Ta (Im-3m, #229), free-standing 1.97 nm diameter [111] nanowire, 48-atom cell, competing spin state with max. moment magnitude 0.2 μ_B and Σm_i = 0.01 μ_B by r2SCAN (remark: not checked against measurements; its moments are unsure; another spin state competes; the k-mesh may miscount a channel) → area-normalized axial ballistic conductance of the wire at 300 K 0.600 ×10¹⁵ S/m²
Rh (Fm-3m), free-standing 0.98 nm diameter [100] nanowire, 21 atoms per repeat, 300 K, current along the wire by r2SCAN (remark: not checked against measurements; magnetic here, unlike the bulk, perhaps spuriously; functionals differ widely on its moments; another spin state competes) → ballistic conductance normalised to cross-sectional area 1.24 ×10¹⁵ S/m², ballistic conductance per area normalized to the bulk value 0.520, CRTA conductivity divided by the bulk value at identical τ 0.279, percentage of ballistic conductance carried by majority-spin electrons 53 %